the gas-phase dissociative ionization e⁻ + InBr3(py) → InBr3⁺ + pyridine + 2 e⁻ (py: pyridine) was studied in ωB97M-V//ωB97X-D3(BJ) (remark: not checked against measurements), where its thermochemical threshold energy at 0 K equals 11.51 eV.

the gas-phase dissociative ionization e⁻ + SbH2(NHMe) → SbH2⁺ + NHMe + 2 e⁻ was studied in CCSD(T)//ωB97X-D3(BJ) (remark: not checked against measurements), where its thermochemical threshold energy at 0 K equals 10.92 eV.

the gas-phase ion-pair formation e⁻ + SiMe3(StBu) → SiMe3⁺ + StBu⁻ + e⁻ was studied in PBE0-D3(BJ)//ωB97X-D3(BJ) (remark: not checked against measurements), where its thermochemical threshold energy at 0 K equals 8.04 eV.

Within CCSD(T)//ωB97X-D3(BJ), the gas-phase ion-pair formation e⁻ + ZnEtCl → ZnCl⁻ + C2H5⁺ + e⁻ (remark: not checked against measurements) is found to have a thermochemical threshold energy at 0 K of 9.03 eV.

the gas-phase dissociative ionization e⁻ + ScMe2(OH) → ScMe(OH) + CH3⁺ + 2 e⁻ was studied in B2GP-PLYP-D3(BJ)//ωB97X-D3(BJ) (remark: not checked against measurements), where its thermochemical threshold energy at 0 K equals 12.67 eV.

Within PBE0-D3(BJ)//ωB97X-D3(BJ), dissociative electron attachment to gas-phase ReBr4 yielding Br⁻ and ReBr3 (remark: not checked against measurements) is found to have a thermochemical threshold energy at 0 K of -0.51 eV.

the gas-phase dissociative electron attachment e⁻ + C2F5Br → C2F5 + Br⁻ (parent molecule: bromopentafluoroethane) was studied in ωB97M-V//ωB97X-D3(BJ) (remark: not checked against measurements), where its thermochemical threshold energy at 0 K equals -0.34 eV.

electron-impact ion-pair formation from gas-phase SnH(CF3) yielding SnH⁺ and CF3⁻ was studied in r²SCAN-D4//ωB97X-D3(BJ) (remark: not checked against measurements), where its thermochemical threshold energy at 0 K equals 8.13 eV.

the gas-phase ion-pair formation e⁻ + ZnEt(NHMe) → Zn(NHMe)⁻ + C2H5⁺ + e⁻ was studied in B2GP-PLYP-D3(BJ)//ωB97X-D3(BJ) (remark: not checked against measurements), where its thermochemical threshold energy at 0 K equals 9.80 eV.

Within ωB97M-V//ωB97X-D3(BJ), the gas-phase dissociative ionization e⁻ + SnEt2 → SnEt⁺ + C2H5 + 2 e⁻ (remark: not checked against measurements) is found to have a thermochemical threshold energy at 0 K of 8.81 eV.

the gas-phase ion-pair formation e⁻ + SnCl3(NSi2H6) → SnCl3⁻ + NSi2H6⁺ (rearranged) + e⁻ was studied in B2GP-PLYP-D3(BJ)//ωB97X-D3(BJ) (remark: not checked against measurements), where its thermochemical threshold energy at 0 K equals 5.01 eV.

the gas-phase dissociative ionization e⁻ + SiPhCl3 → SiCl3 + Ph⁺ + 2 e⁻ was studied in B2GP-PLYP-D3(BJ)//ωB97X-D3(BJ) (remark: not checked against measurements), where its thermochemical threshold energy at 0 K equals 12.59 eV.

the gas-phase dissociative ionization e⁻ + ZrF2(NH2) → ZrF(NH2) + F⁺ + 2 e⁻ was studied in r²SCAN-D4//ωB97X-D3(BJ) (remark: not checked against measurements; a ground state's spin is unsure), where its thermochemical threshold energy at 0 K equals 24.53 eV.

the gas-phase dissociative ionization e⁻ + GaMe2(CH2Ph) → GaMe2⁺ + CH2Ph + 2 e⁻ was studied in PBE0-D3(BJ)//ωB97X-D3(BJ) (remark: not checked against measurements), where its thermochemical threshold energy at 0 K equals 8.54 eV.

Within B2GP-PLYP-D3(BJ)//ωB97X-D3(BJ), the gas-phase dissociative ionization e⁻ + C4H2 → C2H⁺ + C2H + 2 e⁻ (parent molecule: butadiyne) (remark: this method's mean absolute error is over its lab check's limit) is found to have a thermochemical threshold energy at 0 K of 18.74 eV.

the reaction W(PF3)(g) + e⁻ → W⁺(g) + PF3⁻(g) + e⁻ was studied in PBE0-D3(BJ)//ωB97X-D3(BJ) (remark: not checked against measurements; a ground state's spin is unsure), where its thermochemical threshold energy at 0 K equals 9.03 eV.

Within PBE0-D3(BJ)//ωB97X-D3(BJ), the gas-phase dissociative ionization e⁻ + BH2(NEt2) → BH2⁺ + NEt2 + 2 e⁻ (remark: not checked against measurements) is found to have a thermochemical threshold energy at 0 K of 13.87 eV.

the reaction RuCl2(CO)4(g) + e⁻ → RuCl(CO)4⁺(g) + Cl⁻(g) + e⁻ was studied in ωB97M-V//ωB97X-D3(BJ) (remark: not checked against measurements), where its thermochemical threshold energy at 0 K equals 7.13 eV.

Within PBE0-D3(BJ)//ωB97X-D3(BJ), the gas-phase ion-pair formation e⁻ + GeH3(SiMe3) → GeH2(SiMe3)⁺ + H⁻ + e⁻ (remark: not checked against measurements) is found to have a thermochemical threshold energy at 0 K of 9.64 eV.

the gas-phase dissociative ionization e⁻ + Hf(OMe)4(OH2) → Hf(OMe)3(OH2)⁺ + OCH3 + 2 e⁻ was studied in ωB97M-V//ωB97X-D3(BJ) (remark: not checked against measurements), where its thermochemical threshold energy at 0 K equals 9.54 eV.

Within PBE0-D3(BJ)//ωB97X-D3(BJ), the gas-phase dissociative electron attachment e⁻ + Sn(CH2tBu)Cl3 → SnCl3 + CH2tBu⁻ (remark: not checked against measurements) is found to have a thermochemical threshold energy at 0 K of 2.81 eV.

Within PBE0-D3(BJ)//ωB97X-D3(BJ), the gas-phase dissociative ionization e⁻ + HfCp2Me2 → HfCp2Me⁺ + CH3 + 2 e⁻ (remark: not checked against measurements) is found to have a thermochemical threshold energy at 0 K of 8.39 eV.

the gas-phase dissociative ionization e⁻ + GeH2(tBu) → GeH2⁺ (as loosely held pieces) + tBu + 2 e⁻ was studied in PBE0-D3(BJ)//ωB97X-D3(BJ) (remark: not checked against measurements), where its thermochemical threshold energy at 0 K equals 10.59 eV.

the gas-phase dissociative electron attachment e⁻ + SiEt4 → SiEt3 + C2H5⁻ was studied in PBE0-D3(BJ)//ωB97X-D3(BJ) (remark: not checked against measurements), where its thermochemical threshold energy at 0 K equals 3.97 eV.